According to r²SCAN with HSE06 band edges, the Li_Sr defect in BaSrAg₂Te₂F₂ (P4mm, #99) (Δμ at the growth limit of lowest defect ΔHf) has a formation energy (EF = Eg/2) of 0.50 eV.
At the r²SCAN with HSE06 band edges level, the Al_Ca defect in Ca₃Al₂As₄ (C2/c, #15) (site 4e, (x, y, z) = (0, 0.1, 0.25), μ limit with the lowest defect E_form) shows a formation energy at the VBM for charge state +1 of 0.86 eV, a formation energy at the VBM for charge state 0 of 1.75 eV and a formation energy at the VBM for charge state -1 of 2.96 eV.
According to r²SCAN with HSE06 band edges, the F_S defect in DyPS₄ (I4₁/acd, #142) (32g (0.09, 0.11, 0.0)) (remark: 4f levels left out) has an E(+/-) - E_VBM of 1.70 eV and an E_CBM - E(+/-) of 1.51 eV.
At the r²SCAN+rVV10 with HSE06 band edges level, the Mg_Na defect in Na₁₄Mg₂Te₉ (P-3, #147) (2c position, (x, y, z) = (0, 0, 0.25), growth chemical potentials minimizing the defect's E_form) (remark: further charges may be stable) shows a formation energy (EF = Eg/2) of -0.27 eV.
According to DFT (r2SCAN), the (101) surface of ErCoGa5 (P4/mmm) (ending in Er over Ga) has a WF of 3.00 eV.
According to DFT (r2SCAN), a dilute Cu impurity in Zr₅Sb₃S (P6₃/mcm, #193) (remark: it replaces S; with a chemical potential of -2.99 eV for the replaced atom) has a heat of solution with respect to the pure elemental solute of -0.25 eV.
At the DFT (r2SCAN) level, the (101) surface of BaScCo4P4 (P4/mmm) (ending in P over P and Co) shows a WF of 4.33 eV.
At the hybrid DFT (HSE06) level, Mg on Si's site next to interstitial F in α-quartz SiO2 (P3221) (remark: Mg_Si–F_i(-3) may not be converged; Mg_Si–F_i can rearrange into a lower defect) shows an E(2-/3-) - E_VBM of 4.61 eV and an E_CBM - E(2-/3-) of 3.18 eV.